DFT results

With r²SCAN, we obtain for Ta₆MoOs (I4/mmm, no. 139) a mean Bader charge (Ta) of 0.37 e, a mean Bader charge (Mo) of -0.38 e and a mean Bader charge (Os) of -1.83 e.